First-principles data

Compound  Space group  System  Functional  Calculated Eg [eV]
Sc5Ag4Al  P4/mmm, tetragonal  (100) biaxial strain, ε = +0.75%  HSE06  0.00